Al₃FeMn₂ (C2/m, no. 12), spin polarisation off
functional: DFT (r2SCAN)
formation energy: 0.04 eV per atom

Zr₃Ba₄O₁₀ (I4/mmm, no. 139)
functional: DFT (r2SCAN)
computed least direct gap: 3.87 eV

RhLaSe₃ (Pnma, no. 62), temperature: 600, carriers: electrons, doping: 19
functional: DFT (r2SCAN)
mobility of electrons at 600 K by AMSET along the second-best axis: 13 cm²/(V s)
share of polar phonons in the pure crystal's scattering of electrons at 600 K: 98 %
rate at which polar phonons scatter electrons in the pure crystal at 600 K: 129.4 per ps
mobility with 10¹⁹ electrons per cm³ at 600 K by AMSET: 15 cm²/(V s)
conductivity with 10¹⁹ electrons per cm³ at 600 K by AMSET: 31 S/cm
peak power factor with electrons at 600 K by AMSET along the best axis: 37.4 μW/(cm K²)

BeCu₂GeS₄ (I4̄2m, no. 121)
functional: strained cells' levels (r2SCAN, without spin-orbit coupling)
electrons' deformation potential: 4.5 eV

orthorhombic TiGd₂O₅
functional: r2SCAN+U, with HSE06's ε∞
highest vibration at Γ, with the longitudinal shift: 878 cm⁻¹
largest principal refractive index: 2.01

BiInTi₆ (Amm2, no. 38)
functional: DFT (PBEsol)
bulk modulus: 116 GPa

alpha-MnMoO4 (C2/m), gap: own, wavelength: 589, thickness: 100
functional: r2SCAN+U
computed height of the onset of absorption above the band gap: 0.14 eV
computed Kane energy of the transition across the least direct gap: 0.00 eV
refractive index at 589 nm: 2.29
birefringence at 589 nm: 0.091
measured: refractive index 2.11 (mean index, strongly birefringent)

sinhalite (MgAlO₄B)
functional: DFT (r2SCAN)
density: 3.36 g/cm³
energy above competing phases: 25 meV/atom
cohesive energy: 6.27 eV/atom
measured: density 3.48 g/cm³ (sinhalite, single crystal)

FeSmSrO₄ (I4mm, no. 107)
functional: hybrid DFT (HSE06)
birefringence at 193 nm on HSE06's bands: 0.152
refractive index at 193 nm on HSE06's bands: 2.25

beta-GeS2 (P21/c), wavelength: 355, thickness: 2000, diameter: 50, bias: 3, gap: HSE06, bands: semilocal, hole mobility: 10.5
functional: AMSET (on r2SCAN's bands)
remark: with an input set by hand
mobility of electrons in the photodiode: 21.1 cm²/(V s)

AlSiTe (R3̄m, no. 166), bands: hse06, direction: fastest, kelvin: 300, field: 20, length: 50, mass: 0.24
functional: ensemble Monte Carlo (on r2SCAN's valleys corrected by HSE06, with an input set by hand)
remark: with an input chosen by hand, still rising where the simulation ends
maximum drift velocity of electrons: 1.08 10⁷ cm/s

NbTa₂B₄ (Immm, no. 71)
functional: DFT (r2SCAN)
density: 11.41 g/cm³
energy above competing phases: -3 meV/atom
cohesive energy: 7.57 eV/atom
states at Fermi level: 0.25 per eV per atom